Relaxed structures from a DFT study of these cases:
- the reaction Hf(OH)2* + Cl* + H2O(g) → Hf(OH)3* + HCl(g) at a top Hf atom (originally bonded to 4 O and 3 Cl) on chlorinated monoclinic HfO2(-111), with 9.2 Cl per nm²
- the reaction Hf(OH)3* + Cl* → Hf vacancy + HfCl(OH)3(g) at a top Hf atom (originally bonded to 4 O and 3 Cl) on chlorinated monoclinic HfO2(-111), with 9.2 Cl per nm²
- the reaction Hf* + 4 Cl* → Hf vacancy + HfCl4(g) at a top Hf atom (originally bonded to 4 O and 3 Cl) on chlorinated monoclinic HfO2(-111), with 9.2 Cl per nm²
- the reaction Hf* + 4 Cl* + 3 H2O(g) → Hf vacancy + HfCl(OH)3(g) + 3 HCl(g) at a top Hf atom (originally bonded to 4 O and 3 Cl) on chlorinated monoclinic HfO2(-111), with 9.2 Cl per nm²
- a top Hf atom (originally bonded to 4 O and 3 Cl) carrying 2 OH (the surface has 2 Cl fewer) on chlorinated monoclinic HfO2(-111), with 9.2 Cl per nm²
- a top Hf atom (originally bonded to 4 O and 3 Cl) carrying 3 OH (the surface has 3 Cl fewer) on chlorinated monoclinic HfO2(-111), with 9.2 Cl per nm²

They can include metastable forms and reference structures, such as a clean host or a free molecule. Learned potentials proposed many of the starting structures, and made any amorphous part.

A slab (21 Cl, 3 H, 36 Hf and 63 O atoms), relaxed in r2SCAN+rVV10 with the first 42 atoms held:
123
Lattice="11.8704 0 0 -4.9449 11.0328 0 0 0 30" pbc="T T F"
Cl 4.511 2.11 6
Cl -1.092 5.788 6.001
Cl 5.171 9.465 6
Cl -0.351 2.509 6.469
Cl 5.913 6.187 6.468
Cl 0.31 9.863 6.469
Cl 7.944 3.608 6.684
Cl 2.34 7.286 6.684
Cl -3.265 10.963 6.684
Cl 7.888 0.628 6.99
Cl 2.283 4.305 6.99
Cl -3.322 7.982 6.99
O 10.39 0.469 8.192
Hf 9.594 2.335 8.177
O 4.785 4.146 8.191
Hf 3.989 6.012 8.177
O -0.821 7.824 8.192
Hf -1.616 9.69 8.177
Hf 3.752 2.41 8.281
Hf -1.853 6.087 8.281
Hf 4.413 9.765 8.281
O 4.139 0.48 8.472
O -1.466 4.158 8.473
O 4.799 7.835 8.473
Hf 6.124 0.074 8.667
Hf 0.519 3.752 8.666
Hf 6.784 7.429 8.666
O 1.78 2.051 8.759
O 8.045 5.729 8.76
O 2.44 9.406 8.759
Hf 0.452 0.42 8.874
Hf 6.717 4.098 8.874
Hf 1.112 7.775 8.874
O 5.896 2.092 9.122
O 0.29 5.77 9.121
O 6.556 9.447 9.121
O -0.585 2.196 9.509
O 5.681 5.873 9.509
O 0.076 9.551 9.509
O 8.383 2.891 9.671
O 2.777 6.569 9.671
O -2.828 10.246 9.671
O 3.758 2.916 10.402
O -1.821 6.595 10.355
O 4.408 10.301 10.38
O 1.036 3.864 10.75
O 7.274 7.551 10.725
O 6.604 0.2 10.753
O 0.229 0.304 10.989
O 6.483 3.946 10.99
O 0.886 7.645 10.98
Hf -0.116 5.687 11.229
Hf 5.436 2.035 11.287
Hf 6.082 9.383 11.269
O -1.399 4.08 11.423
O 4.852 7.765 11.413
O 4.184 0.399 11.489
Hf -0.273 2.315 11.644
Hf 5.983 5.983 11.648
Hf 0.361 9.667 11.629
Hf 8.538 3.481 11.663
Hf 2.931 7.183 11.684
Hf -2.699 10.828 11.699
O 4.055 5.378 11.84
O 9.684 1.683 11.872
Hf -2.839 7.418 11.891
O -1.549 9.022 11.861
Hf 8.403 0.065 11.972
Hf 2.833 3.753 11.998
O 8.055 5.479 12.216
O 1.764 1.821 12.335
O 2.36 9.211 12.303
O 7.248 1.912 12.533
O 1.667 5.618 12.501
O -4.006 9.287 12.465
O -1.121 6.468 12.802
O 4.5 2.833 12.903
O 5.081 10.137 12.875
O 6.14 6.466 13.601
O -0.128 2.977 13.658
O 0.426 10.169 13.736
O 8.877 3.613 13.771
O 3.358 7.427 13.784
O -2.371 10.856 13.801
O -3.193 7.358 13.987
O 2.416 3.72 14.182
O 3.045 11.012 14.153
O 0.857 7.446 14.32
O 0.189 0.183 14.423
Hf 1.564 1.701 14.435
Hf 7.768 5.382 14.378
Hf 2.132 9.032 14.43
Hf 7.763 2.021 14.581
O 6.495 3.702 14.58
Hf 2.261 5.773 14.583
Hf -3.682 9.328 14.576
Hf -1.106 7.011 14.693
O 4.235 5.315 14.831
O 9.734 1.626 14.921
Hf 5.218 10.667 14.919
Hf 4.514 3.366 14.994
O 6.331 8.814 15.066
O 3.439 1.594 15.223
Hf -1.361 3.479 15.159
O -1.659 8.831 15.197
Hf -0.825 10.699 15.223
O -2.175 5.396 15.251
Hf 5.031 7.176 15.383
O 3.874 9.106 15.639
O 6.826 6.155 16.016
Cl 6.005 1.325 16.227
Cl 0.342 5.405 16.25
O 2.861 6.919 16.181
Cl 0.426 2.392 16.603
H 3.856 9.238 16.608
Cl 0.875 9.359 16.693
Cl -2.971 10.556 16.817
Cl 8.543 3.28 16.853
H 6.894 6.001 16.965
H 2.875 6.698 17.119
Cl 3.99 3.772 17.338
Cl 5.233 10.945 17.348
Cl 5.13 7.424 17.847

A slab (21 Cl, 3 H, 36 Hf and 63 O atoms), relaxed in r2SCAN+rVV10 with the first 42 atoms held:
123
Lattice="11.8704 0 0 -4.9449 11.0328 0 0 0 30" pbc="T T F"
Cl 4.511 2.11 6
Cl -1.092 5.788 6.001
Cl 5.171 9.465 6
Cl -0.351 2.509 6.469
Cl 5.913 6.187 6.468
Cl 0.31 9.863 6.469
Cl 7.944 3.608 6.684
Cl 2.34 7.286 6.684
Cl -3.265 10.963 6.684
Cl 7.888 0.628 6.99
Cl 2.283 4.305 6.99
Cl -3.322 7.982 6.99
O 10.39 0.469 8.192
Hf 9.594 2.335 8.177
O 4.785 4.146 8.191
Hf 3.989 6.012 8.177
O -0.821 7.824 8.192
Hf -1.616 9.69 8.177
Hf 3.752 2.41 8.281
Hf -1.853 6.087 8.281
Hf 4.413 9.765 8.281
O 4.139 0.48 8.472
O -1.466 4.158 8.473
O 4.799 7.835 8.473
Hf 6.124 0.074 8.667
Hf 0.519 3.752 8.666
Hf 6.784 7.429 8.666
O 1.78 2.051 8.759
O 8.045 5.729 8.76
O 2.44 9.406 8.759
Hf 0.452 0.42 8.874
Hf 6.717 4.098 8.874
Hf 1.112 7.775 8.874
O 5.896 2.092 9.122
O 0.29 5.77 9.121
O 6.556 9.447 9.121
O -0.585 2.196 9.509
O 5.681 5.873 9.509
O 0.076 9.551 9.509
O 8.383 2.891 9.671
O 2.777 6.569 9.671
O -2.828 10.246 9.671
O 3.751 2.938 10.395
O -1.838 6.586 10.384
O 4.419 10.267 10.351
O 6.593 0.189 10.732
O 7.301 7.535 10.738
O 1.018 3.884 10.767
O 0.229 0.294 10.987
O 6.487 3.955 10.989
O 0.885 7.65 10.973
Hf 6.133 9.353 11.217
Hf 5.416 2.043 11.287
Hf -0.159 5.722 11.275
O 4.881 7.763 11.413
O 4.188 0.405 11.49
O -1.409 4.073 11.466
Hf -0.278 2.316 11.632
Hf 0.365 9.654 11.644
Hf 8.529 3.463 11.675
Hf 6 5.974 11.662
Hf 2.945 7.213 11.672
Hf -2.692 10.836 11.689
O -1.557 9.048 11.838
Hf 8.361 0.053 11.893
O 9.675 1.653 11.864
O 4.063 5.394 11.865
Hf 2.824 3.774 11.988
Hf -2.793 7.405 11.983
O 1.748 1.85 12.311
O 8.06 5.445 12.286
O 2.364 9.197 12.295
O 7.212 1.893 12.499
O 1.682 5.66 12.513
O -3.996 9.277 12.488
O 5.106 10.138 12.791
O 4.474 2.839 12.899
O -1.1 6.541 12.854
O 6.119 6.411 13.637
O -0.172 2.874 13.685
O 0.51 10.233 13.733
O 8.859 3.455 13.776
O 3.414 7.497 13.786
O -2.415 10.953 13.78
O 3.086 11 14.012
O -3.255 7.316 14.086
O 2.387 3.742 14.168
O 0.841 7.474 14.349
O 0.173 0.189 14.447
Hf 1.565 1.72 14.418
Hf 7.803 5.322 14.433
Hf 2.21 5.825 14.545
Hf 2.15 9.032 14.531
Hf 7.718 1.965 14.559
O 6.455 3.663 14.551
Hf -3.676 9.338 14.576
Hf 5.187 10.63 14.686
O -1.623 8.952 14.815
O 4.141 5.345 14.949
Hf -1.124 7.049 14.924
Hf 4.492 3.394 15.008
O -2.051 5.252 14.983
O 6.253 8.851 15.051
O 9.643 1.51 15.199
O 3.439 1.636 15.249
Hf -1.377 3.381 15.187
Hf -0.81 10.742 15.161
Hf 5.058 7.156 15.344
O 3.797 9.577 15.852
O 6.749 6.113 16.034
O 2.852 7.24 16.045
Cl 6.063 1.24 16.255
Cl 0.48 5.301 16.267
Cl 0.382 2.277 16.661
H 3.992 9.154 16.718
Cl 0.683 9.298 16.704
Cl 8.44 3.491 16.802
Cl -2.92 10.489 16.783
H 7.012 6.121 16.962
H 2.697 7.174 16.995
Cl -2.134 7.194 17.187
Cl 4.23 3.734 17.396
Cl 5.105 7.724 17.791

A slab (21 Cl, 3 H, 36 Hf and 63 O atoms), relaxed in r2SCAN+rVV10 with the first 42 atoms held:
123
Lattice="11.8704 0 0 -4.9449 11.0328 0 0 0 30" pbc="T T F"
Cl 4.511 2.11 6
Cl -1.092 5.788 6.001
Cl 5.171 9.465 6
Cl -0.351 2.509 6.469
Cl 5.913 6.187 6.468
Cl 0.31 9.863 6.469
Cl 7.944 3.608 6.684
Cl 2.34 7.286 6.684
Cl -3.265 10.963 6.684
Cl 7.888 0.628 6.99
Cl 2.283 4.305 6.99
Cl -3.322 7.982 6.99
O 10.39 0.469 8.192
Hf 9.594 2.335 8.177
O 4.785 4.146 8.191
Hf 3.989 6.012 8.177
O -0.821 7.824 8.192
Hf -1.616 9.69 8.177
Hf 3.752 2.41 8.281
Hf -1.853 6.087 8.281
Hf 4.413 9.765 8.281
O 4.139 0.48 8.472
O -1.466 4.158 8.473
O 4.799 7.835 8.473
Hf 6.124 0.074 8.667
Hf 0.519 3.752 8.666
Hf 6.784 7.429 8.666
O 1.78 2.051 8.759
O 8.045 5.729 8.76
O 2.44 9.406 8.759
Hf 0.452 0.42 8.874
Hf 6.717 4.098 8.874
Hf 1.112 7.775 8.874
O 5.896 2.092 9.122
O 0.29 5.77 9.121
O 6.556 9.447 9.121
O -0.585 2.196 9.509
O 5.681 5.873 9.509
O 0.076 9.551 9.509
O 8.383 2.891 9.671
O 2.777 6.569 9.671
O -2.828 10.246 9.671
O 3.755 2.926 10.396
O -1.834 6.584 10.392
O 4.418 10.282 10.386
O 6.609 0.195 10.74
O 7.294 7.539 10.739
O 1.025 3.883 10.762
O 0.222 0.29 10.993
O 6.493 3.945 10.989
O 0.888 7.646 10.975
Hf 5.428 2.029 11.276
Hf -0.153 5.719 11.286
Hf 6.101 9.363 11.275
O 4.86 7.758 11.416
O 4.178 0.408 11.46
O -1.406 4.079 11.463
Hf -0.271 2.316 11.631
Hf 6.007 5.967 11.611
Hf 0.352 9.672 11.607
Hf 8.536 3.464 11.681
Hf 2.935 7.163 11.665
Hf -2.704 10.834 11.691
O 4.067 5.374 11.791
O -1.559 9.049 11.826
O 9.683 1.66 11.867
Hf 8.408 0.051 11.962
Hf 2.819 3.769 11.992
Hf -2.797 7.413 11.981
O 1.751 1.842 12.307
O 8.061 5.454 12.282
O 2.359 9.196 12.282
O 7.226 1.878 12.529
O 1.683 5.637 12.536
O -3.995 9.273 12.5
O 4.479 2.818 12.892
O -1.068 6.57 12.873
O 5.084 10.103 12.894
O 6.155 6.492 13.554
O -0.153 2.898 13.662
O 0.477 10.249 13.681
O 8.859 3.507 13.763
O 3.342 7.428 13.778
O -2.404 10.943 13.776
O -3.233 7.325 14.08
O 2.369 3.72 14.178
O 3.067 11 14.154
Hf 1.552 1.705 14.421
Hf 7.8 5.354 14.428
Hf 2.107 9.069 14.38
O 0.172 0.16 14.467
O 6.485 3.707 14.535
O 0.901 7.433 14.489
Hf 7.744 2.001 14.578
O 4.24 5.275 14.636
Hf 2.255 5.77 14.63
Hf -3.655 9.335 14.599
Hf 4.518 3.364 14.939
Hf -1.117 7.041 14.931
O -1.58 8.951 14.853
Hf 5.211 10.634 14.929
O -2.076 5.273 14.996
O 9.691 1.575 15.059
Hf 5.04 7.163 15.13
O 6.339 8.794 15.128
O 3.429 1.633 15.229
Hf -1.346 3.413 15.168
Hf -0.805 10.76 15.166
O 3.833 9.013 15.614
O 6.634 6.142 16.063
Cl 5.995 1.386 16.259
Cl 0.417 5.322 16.322
O 3.244 6.709 16.344
Cl 0.413 2.311 16.631
H 3.809 9.224 16.569
Cl 0.857 9.411 16.656
Cl 8.475 3.456 16.797
H 7.16 6.417 16.832
Cl -2.856 10.535 16.793
H 3.384 5.969 16.968
Cl -2.309 7.227 17.151
Cl 3.951 3.875 17.297
Cl 5.197 10.722 17.411

A slab (21 Cl, 3 H, 36 Hf and 63 O atoms), relaxed in r2SCAN+rVV10 with the first 42 atoms held:
123
Lattice="11.8704 0 0 -4.9449 11.0328 0 0 0 30" pbc="T T F"
Cl 4.511 2.11 6
Cl -1.092 5.788 6.001
Cl 5.171 9.465 6
Cl -0.351 2.509 6.469
Cl 5.913 6.187 6.468
Cl 0.31 9.863 6.469
Cl 7.944 3.608 6.684
Cl 2.34 7.286 6.684
Cl -3.265 10.963 6.684
Cl 7.888 0.628 6.99
Cl 2.283 4.305 6.99
Cl -3.322 7.982 6.99
O 10.39 0.469 8.192
Hf 9.594 2.335 8.177
O 4.785 4.146 8.191
Hf 3.989 6.012 8.177
O -0.821 7.824 8.192
Hf -1.616 9.69 8.177
Hf 3.752 2.41 8.281
Hf -1.853 6.087 8.281
Hf 4.413 9.765 8.281
O 4.139 0.48 8.472
O -1.466 4.158 8.473
O 4.799 7.835 8.473
Hf 6.124 0.074 8.667
Hf 0.519 3.752 8.666
Hf 6.784 7.429 8.666
O 1.78 2.051 8.759
O 8.045 5.729 8.76
O 2.44 9.406 8.759
Hf 0.452 0.42 8.874
Hf 6.717 4.098 8.874
Hf 1.112 7.775 8.874
O 5.896 2.092 9.122
O 0.29 5.77 9.121
O 6.556 9.447 9.121
O -0.585 2.196 9.509
O 5.681 5.873 9.509
O 0.076 9.551 9.509
O 8.383 2.891 9.671
O 2.777 6.569 9.671
O -2.828 10.246 9.671
O 3.767 2.919 10.377
O -1.838 6.61 10.369
O 4.411 10.274 10.393
O 6.624 0.181 10.741
O 1.013 3.881 10.74
O 7.28 7.552 10.749
O 0.223 0.294 10.986
O 6.484 3.943 10.992
O 0.892 7.662 10.976
Hf 5.468 2.011 11.24
Hf -0.171 5.727 11.272
Hf 6.103 9.374 11.272
O -1.415 4.077 11.436
O 4.864 7.756 11.435
O 4.202 0.413 11.467
Hf -0.288 2.31 11.622
Hf 0.374 9.665 11.648
Hf 8.529 3.471 11.675
Hf 5.993 5.982 11.659
Hf 2.933 7.186 11.678
Hf -2.687 10.845 11.68
O -1.541 9.059 11.844
O 9.675 1.663 11.862
Hf 2.781 3.775 11.915
O 4.054 5.363 11.859
Hf 8.409 0.034 11.991
Hf -2.799 7.429 11.96
O 8.044 5.48 12.248
O 1.755 1.851 12.274
O 2.381 9.177 12.343
O 7.227 1.871 12.53
O 1.653 5.644 12.488
O -3.974 9.304 12.486
O 4.496 2.828 12.848
O -1.125 6.52 12.844
O 5.103 10.129 12.886
O -0.113 2.944 13.641
O 8.86 3.528 13.749
O 6.048 6.357 13.651
O 0.504 10.263 13.719
O 3.387 7.346 13.792
O -2.358 11.011 13.772
O 2.444 3.75 14.067
O -3.238 7.346 14.057
O 3.061 10.994 14.187
O 0.808 7.461 14.334
O 0.21 0.183 14.433
Hf 1.555 1.732 14.393
Hf 7.794 5.361 14.392
O 6.491 3.692 14.504
Hf 2.134 8.982 14.492
Hf 7.769 1.99 14.584
Hf 2.22 5.787 14.56
Hf -3.66 9.356 14.585
Hf 4.525 3.343 14.761
O -1.588 8.986 14.844
Hf -1.146 7.066 14.907
Hf 5.241 10.653 14.923
O 9.734 1.598 14.953
O -2.106 5.292 15.045
Hf -1.343 3.444 15.14
O 6.362 8.787 15.092
Hf -0.805 10.787 15.161
O 3.41 1.724 15.313
O 4.114 5.208 15.279
Hf 5.04 7.151 15.403
O 3.935 9.108 15.627
O 6.826 6.128 16.027
O 2.699 7.129 16.084
Cl 0.428 5.274 16.225
Cl 5.927 1.524 16.281
Cl 0.439 2.32 16.601
H 3.935 9.24 16.599
Cl 0.857 9.501 16.676
Cl 8.531 3.346 16.813
Cl -2.857 10.531 16.79
H 7.134 6.23 16.936
H 2.603 7.047 17.038
Cl -2 7.263 17.223
Cl 5.258 10.906 17.372
Cl 5.007 7.321 17.857

A slab (21 Cl, 3 H, 36 Hf and 63 O atoms), relaxed in r2SCAN+rVV10 with the first 42 atoms held:
123
Lattice="11.8704 0 0 -4.9449 11.0328 0 0 0 30" pbc="T T F"
Cl 4.511 2.11 6
Cl -1.092 5.788 6.001
Cl 5.171 9.465 6
Cl -0.351 2.509 6.469
Cl 5.913 6.187 6.468
Cl 0.31 9.863 6.469
Cl 7.944 3.608 6.684
Cl 2.34 7.286 6.684
Cl -3.265 10.963 6.684
Cl 7.888 0.628 6.99
Cl 2.283 4.305 6.99
Cl -3.322 7.982 6.99
O 10.39 0.469 8.192
Hf 9.594 2.335 8.177
O 4.785 4.146 8.191
Hf 3.989 6.012 8.177
O -0.821 7.824 8.192
Hf -1.616 9.69 8.177
Hf 3.752 2.41 8.281
Hf -1.853 6.087 8.281
Hf 4.413 9.765 8.281
O 4.139 0.48 8.472
O -1.466 4.158 8.473
O 4.799 7.835 8.473
Hf 6.124 0.074 8.667
Hf 0.519 3.752 8.666
Hf 6.784 7.429 8.666
O 1.78 2.051 8.759
O 8.045 5.729 8.76
O 2.44 9.406 8.759
Hf 0.452 0.42 8.874
Hf 6.717 4.098 8.874
Hf 1.112 7.775 8.874
O 5.896 2.092 9.122
O 0.29 5.77 9.121
O 6.556 9.447 9.121
O -0.585 2.196 9.509
O 5.681 5.873 9.509
O 0.076 9.551 9.509
O 8.383 2.891 9.671
O 2.777 6.569 9.671
O -2.828 10.246 9.671
O 3.764 2.922 10.354
O -1.875 6.58 10.411
O 4.45 10.288 10.389
O 6.624 0.191 10.733
O 0.989 3.86 10.726
O 7.285 7.546 10.759
O 0.234 0.277 10.996
O 6.49 3.979 10.961
O 0.883 7.642 10.999
Hf 5.468 2.007 11.233
Hf -0.187 5.699 11.262
Hf 6.108 9.379 11.28
O 4.849 7.761 11.413
O 4.213 0.405 11.494
O -1.412 4.084 11.544
Hf -0.275 2.293 11.641
Hf 5.969 5.969 11.561
Hf 0.404 9.648 11.647
Hf 8.509 3.477 11.725
Hf 2.913 7.19 11.718
Hf -2.672 10.816 11.685
O 4.053 5.373 11.846
O -1.55 9.034 11.81
Hf 8.389 0.097 11.949
O 9.672 1.696 11.863
Hf 2.783 3.764 11.909
Hf -2.803 7.433 12.015
O 1.783 1.825 12.275
O 2.481 9.203 12.26
O 7.938 5.499 12.372
O 7.232 1.978 12.454
O 1.565 5.56 12.478
O -3.958 9.269 12.565
O 4.5 2.883 12.783
O -1.1 6.548 12.908
O 5.175 10.188 12.897
O 0.522 10.018 13.632
O -0.174 2.671 13.677
O 3.011 7.227 13.767
O -2.315 10.973 13.796
O 8.87 3.562 13.922
O 8.03 0.076 14.023
O 2.531 3.724 14.041
Cl 5.776 6.743 13.99
O -3.21 7.325 14.171
Hf 1.532 1.66 14.41
Hf 7.809 5.363 14.542
Hf 1.909 5.68 14.546
Hf 2.257 9.023 14.476
O 0.259 0.066 14.614
O 6.443 3.864 14.606
O 5.648 1.395 14.735
Hf 7.605 1.984 14.711
Hf 4.536 3.134 14.739
Hf -3.429 9.36 14.682
Hf -1.06 6.951 14.945
O -1.437 8.939 14.89
Hf 5.105 10.655 14.86
O 0.085 5.064 15.036
O 0.922 7.461 15.069
Hf -0.627 10.889 15.115
Hf -1.28 3.457 15.229
O 9.641 1.549 15.359
O 3.321 1.696 15.445
O 3.874 9.271 15.528
O -2.28 5.29 15.56
Cl 3.735 5.131 16.271
Cl 6.593 8.878 16.275
Cl 0.652 2.483 16.624
O 7.439 5.79 16.551
Cl 1.078 9.998 16.681
O -1.839 7.261 16.944
Cl -2.494 10.453 16.937
H 6.593 5.923 16.991
Cl 7.19 2.312 17.096
O 9.917 3.636 17.275
H -1.644 8.075 17.428
Hf 9.249 5.522 17.747
H 10.072 2.952 17.936
Cl -0.818 5.672 19.293
Cl 7.642 5.553 19.472

A molecule (1 Cl, 3 H, 1 Hf and 3 O atoms), relaxed in r2SCAN+rVV10:
8
pbc="F F F"
Hf 0.22 -0.23 -0.151
Cl 1.692 -1.766 -1.169
O -1.223 -1.18 0.666
H -1.665 -1.437 1.471
O 1.162 0.768 1.177
H 1.504 1.614 1.455
O -0.468 0.962 -1.477
H -1.223 1.268 -1.973
